Within r²SCAN, C migration by the vacancy mechanism in wurtzite BeO (space group P63mc) (path: the lowest for long-range travel within one plane, on O's site, paired with a vacancy of O, charge 0) (remark: a rival form or path lies close; not checked against measurements) is found to have an activation volume for migration (positive when the barrier increases with pressure) of 4.1 Å3, a strain derivative of the migration barrier for biaxial strain in the (001) plane (tensile positive) of -112 meV/%, a lowest (signed) strain coefficient of the migration energy among orientations, under uniaxial tension along [100] of -66 meV/% and a highest change in migration barrier per unit tensile strain over all orientations, uniaxial stress along [100] of -11 meV/%.
Migration of the Ni$_{\mathrm{Zn}}$–Va$_{\mathrm{Zn}}$ pair in wurtzite zinc monoxide (space group P6$_{3}$mc) (path: the lowest for long-range travel within one plane, charge -2) was studied in r²SCAN (remark: a rival form or path lies close; not checked against measurements), where its activation volume for migration (positive when the barrier increases with pressure) equals -5.9 Å3.
In migration by the vacancy mechanism in W (space group Im-3m) (path: the lowest for long-range travel, on W's site, paired with a vacancy of W) was studied in PBEsol (remark: this method missed its lab check), where its activation volume for migration (positive when the barrier increases with pressure) equals 0.7 Å3, its lowest slope of migration energy vs. tensile biaxial strain in the (110) plane among hop orientations equals -91 meV/%, its biaxial strain sensitivity of the activation energy for migration, (110) plane, tension positive, signed maximum over orientations equals 76 meV/%, its lowest (signed) strain coefficient of the migration energy among orientations, under uniaxial tension along [100] equals -13 meV/% and its highest change in migration barrier per unit tensile strain over all orientations, uniaxial stress along [100] equals 6 meV/%.
K migration by the interstitial mechanism in HfO2 (space group Pca21) (path: the lowest for long-range travel along one line, charge +1) was studied in PBEsol (remark: a rival form or path lies close; not checked against measurements), where its activation volume for migration (positive when the barrier increases with pressure) equals 2.5 Å3, its strain derivative of the migration barrier for biaxial strain in the (001) plane (tensile positive) equals 61 meV/% and its strain derivative of the migration barrier for uniaxial stress along [100] (tensile strain positive) equals 45 meV/%.
N$_{\mathrm{i}}$ diffusion in cubic titanium(IV) carbide (path: the lowest for long-range travel) was studied in PBEsol (remark: a rival form or path lies close; not checked against measurements), where its activation volume for migration (positive when the barrier increases with pressure) equals 1.7 Å3, its lowest slope of migration energy vs. tensile biaxial strain in the (001) plane among hop orientations equals -48 meV/%, its biaxial strain sensitivity of the activation energy for migration, (001) plane, tension positive, signed maximum over orientations equals -37 meV/%, its lowest (signed) strain coefficient of the migration energy among orientations, under uniaxial tension along [100] equals -24 meV/% and its highest change in migration barrier per unit tensile strain over all orientations, uniaxial stress along [100] equals -15 meV/%.
Within r²SCAN, Co migration by the vacancy mechanism in Rh (space group Fm-3m) (path: the lowest for long-range travel, on Rh's site, paired with a vacancy of Rh) (remark: the same calculation in PBEsol missed its lab check) is found to have an activation volume for migration (positive when the barrier increases with pressure) of 2.1 Å3, a lowest slope of migration energy vs. tensile biaxial strain in the (111) plane among hop orientations of -74 meV/%, a biaxial strain sensitivity of the activation energy for migration, (111) plane, tension positive, signed maximum over orientations of -35 meV/%, a lowest (signed) strain coefficient of the migration energy among orientations, under uniaxial tension along [100] of -96 meV/% and a highest change in migration barrier per unit tensile strain over all orientations, uniaxial stress along [100] of 27 meV/%.
In$_{\mathrm{i}}$ diffusion in monoclinic zirconium oxide (space group P2$_{1}$/c) (path: the lowest for long-range travel within one plane, charge +1) was studied in HSE06 (remark: a rival form or path lies close; not checked against measurements), where its activation volume for migration (positive when the barrier increases with pressure) equals 3.9 Å3, its strain derivative of the migration barrier for biaxial strain in the (001) plane (tensile positive) equals 75 meV/% and its strain derivative of the migration barrier for uniaxial stress along [100] (tensile strain positive) equals 55 meV/%.
Within HSE06, migration of the Ga$_{\mathrm{Al}}$–Va$_{\mathrm{Al}}$ pair in theta-aluminium oxide (path: the lowest for long-range travel along one line, charge -3) (remark: a rival form or path lies close; not checked against measurements) is found to have an activation volume for migration (positive when the barrier increases with pressure) of -1.1 Å3, a strain derivative of the migration barrier for biaxial strain in the (001) plane (tensile positive) of -47 meV/% and a strain derivative of the migration barrier for uniaxial stress along [100] (tensile strain positive) of 44 meV/%.
Within r²SCAN, Zr$_{\mathrm{i}}$ diffusion in diamond cubic elemental silicon (path: the lowest for long-range travel, charge +1) (remark: a change of spin could lower the barrier; this method missed its lab check) is found to have an activation volume for migration (positive when the barrier increases with pressure) of 7.9 Å3, a lowest slope of migration energy vs. tensile biaxial strain in the (001) plane among hop orientations of -66 meV/%, a biaxial strain sensitivity of the activation energy for migration, (001) plane, tension positive, signed maximum over orientations of -58 meV/%, a lowest (signed) strain coefficient of the migration energy among orientations, under uniaxial tension along [110] of -101 meV/% and a highest change in migration barrier per unit tensile strain over all orientations, uniaxial stress along [110] of 40 meV/%.
Within r²SCAN, migration of the Co$_{\mathrm{Au}}$–Va$_{\mathrm{Au}}$ pair in fcc gold (path: the lowest for long-range travel) (remark: a rival form or path lies close; the same calculation in PBEsol missed its lab check) is found to have an activation volume for migration (positive when the barrier increases with pressure) of 3.1 Å3, a lowest slope of migration energy vs. tensile biaxial strain in the (111) plane among hop orientations of -22 meV/%, a biaxial strain sensitivity of the activation energy for migration, (111) plane, tension positive, signed maximum over orientations of -11 meV/%, a lowest (signed) strain coefficient of the migration energy among orientations, under uniaxial tension along [100] of -41 meV/% and a highest change in migration barrier per unit tensile strain over all orientations, uniaxial stress along [100] of 17 meV/%.
Migration of the Si$_{\mathrm{In}}$–Va$_{\mathrm{In}}$ pair in bixbyite indium sesquioxide (space group Ia$\bar{3}$) (path: the lowest for long-range travel, charge -2) was studied in HSE06 (remark: a rival form or path lies close; not checked against measurements), where its activation volume for migration (positive when the barrier increases with pressure) equals -10.8 Å3, its lowest slope of migration energy vs. tensile biaxial strain in the (001) plane among hop orientations equals -2 meV/%, its biaxial strain sensitivity of the activation energy for migration, (001) plane, tension positive, signed maximum over orientations equals 250 meV/%, its lowest (signed) strain coefficient of the migration energy among orientations, under uniaxial tension along [110] equals -12 meV/% and its highest change in migration barrier per unit tensile strain over all orientations, uniaxial stress along [110] equals 102 meV/%.
Within HSE06, Cr migration by the interstitial mechanism in HfZrO4 (space group Pc) (an ordered alloy, path: the lowest for long-range travel along one line, charge 0) (remark: a change of spin could lower the barrier; a rival form or path lies close; not checked against measurements) is found to have an activation volume for migration (positive when the barrier increases with pressure) of 7.2 Å3.